Q: What does HSE12 give for AuPd<sub>2</sub>CuSn<sub>2</sub> (P3m1)?
A: The DOS near E<sub>F</sub> (about ±0.2 eV) is 0.229 states/eV per atom.

Q: What does PBE0 give for C<sub>3</sub>H<sub>8</sub>ClNO<sub>4</sub> (P2<sub>1</sub>/c)?
A: The calculated smallest direct gap is 9.133 eV.

Q: What does DFT-HSE06 give for ordered Cs<sub>0.5</sub>Rb<sub>1.5</sub>ZnSn (Pm)?
A: The calculated band gap is 0.89 eV.

Q: What does DFT-r2SCAN give for Sc<sub>5</sub>Fe<sub>4</sub>Pd (P4/mmm)?
A: The average volume per atom is 17.2 Å3/atom.

Experimentally, V (Im-3m) has a Poisson's ratio of 0.365 (isotropic), a longitudinal speed of sound of 6023 m/s, or 6.023 km/s (293 K), a transverse speed of sound of 2.78 km/s (polycrystal, 293 K) and a Debye temperature of 380 K (calorimetric, low-temperature limit).
Task: estimate the DFT-r2SCAN result for V (Pm-3n).
Answer: ν (Hill average) 0.399, longitudinal wave speed c<sub>L</sub> in a polycrystal 6.355 km s⁻¹, v<sub>t</sub> (polycrystal) 2.611 km s⁻¹ and elastic-constant Debye temperature T<sub>D</sub> 368.9 K

Task: estimate the DFT-HSE06 result for Te2SeSO8 (Cm).
Answer: average volume per atom 15.6 Å3/atom

Task: estimate the DFT-HSE06 result for Hf<sub>4</sub>AuGeC<sub>2</sub> (P-6m2).
Answer: average volume per atom 16.2 Å3/atom

Task: estimate the MACE-MPA-0 (machine-learned potential) result for Hf<sub>2</sub>Zr<sub>4</sub>FeSn<sub>2</sub> (Amm2) (remark: doubtful: it relaxed to a cell whose proportions differ from the given one's by over 8%).
Answer: incompressibility 106 GPa